Calculated properties

Within r²SCAN+rVV10, Cu3Si2Bi3 in Pm is found to have a D_calc of 8.47 g/cc, an E_coh per atom of 3.65 eV per atom and a DOS(EF) of 0.275 per eV per atom.

Within r²SCAN+rVV10, hexagonal Ca3Y2Bi3 in P63/mcm is found to have a D_calc of 6.25 g/cc, a decomposition energy ΔEd (compound minus competing phases) of 73 meV atom⁻¹, an E_coh per atom of 3.78 eV per atom and a DOS(EF) of 0.55 per eV per atom.

rhombohedral Sc2Ag3Sb3 in R3c was studied in r²SCAN+rVV10, where its D_calc equals 6.87 g/cc, its decomposition energy ΔEd (compound minus competing phases) equals 107 meV atom⁻¹, its E_coh per atom equals 3.75 eV per atom and its DOS(EF) equals 0.09 per eV per atom.

Within r²SCAN+U, tetragonal FePO4 in I41/amd is found to have a D_calc of 4.26 g/cc and a decomposition energy ΔEd (compound minus competing phases) of 70 meV atom⁻¹. Experiment gives FePO4 (α, P3121) a density of 3.05 g/cm³ (298 K, average of five determinations, crystal structure).

clinopyroxene ZnSiO3 (spin-restricted) was studied in r²SCAN+U+rVV10, where its D_calc equals 4.32 g/cc. Measurements on ZnSiO3 (ilmenite, R-3) find a density of 5.253 g/cm³ (X-ray density, powder X-ray diffraction).

Within r2SCAN, monoclinic CaNiSnN2 in C2/m is found to have a D_calc of 6.14 g/cc, a decomposition energy ΔEd (compound minus competing phases) of 218 meV atom⁻¹, an E_coh per atom of 4.21 eV per atom and a DOS(EF) of 0.09 per eV per atom.

corundum-type Rh2O3 was studied in r2SCAN, where its D_calc equals 7.96 g/cc, its decomposition energy ΔEd (compound minus competing phases) equals 7 meV atom⁻¹ and its E_coh per atom equals 4.75 eV per atom. Measurements on it find a density of 8.2 g/cm³ (hexagonal, 298 K).

Within r²SCAN+U, orthorhombic Zn2WO4 in C2221 is found to have a D_calc of 8.03 g/cc and a decomposition energy ΔEd (compound minus competing phases) of 74 meV atom⁻¹.

Within r²SCAN+U, monoclinic AgMoPO4F2 in C2 is found to have a D_calc of 4.20 g/cc and a decomposition energy ΔEd (compound minus competing phases) of 28 meV atom⁻¹.

tetragonal SiS2 in P42/nmc was studied in r²SCAN+rVV10, where its D_calc equals 2.45 g/cc and its E_coh per atom equals 4.35 eV per atom. Measurements on SiS2 (Ibam) find a density of 2020 kg/m³ (298 K) and a cohesive energy of 4.21 eV per atom (heats of formation).

tetragonal Bi3O2SeSCl in I4mm was studied in r2SCAN, where its D_calc equals 7.68 g/cc, its decomposition energy ΔEd (compound minus competing phases) equals 211 meV atom⁻¹ and its E_coh per atom equals 3.20 eV per atom.

orthorhombic MgIn2Ga in Cmcm was studied in r2SCAN, where its D_calc equals 5.72 g/cc, its decomposition energy ΔEd (compound minus competing phases) equals 85 meV atom⁻¹, its E_coh per atom equals 2.36 eV per atom and its DOS(EF) equals 0.26 per eV per atom.

monoclinic Ti3As4 in C2/m was studied in r²SCAN+rVV10, where its D_calc equals 6.04 g/cc, its E_coh per atom equals 4.67 eV per atom and its DOS(EF) equals 0.475 per eV per atom.

Within r²SCAN+rVV10, monoclinic Ga2TaTe5 in P21/m is found to have a D_calc of 6.52 g/cc, a decomposition energy ΔEd (compound minus competing phases) of 53 meV atom⁻¹, an E_coh per atom of 3.71 eV per atom and a DOS(EF) of 0.29 per eV per atom.

Within r2SCAN, monoclinic SrO2 in C2 is found to have a D_calc of 4.34 g/cc and an E_coh per atom of 4.35 eV per atom. In experiments on SrO2 (tetragonal, I4/mmm), the density is 4.78 g/cm³ (298 K).

Within r²SCAN+rVV10, monoclinic Na2CdGeS4 in Pc is found to have a D_calc of 3.01 g/cc, a decomposition energy ΔEd (compound minus competing phases) of 23 meV atom⁻¹ and an E_coh per atom of 3.41 eV per atom.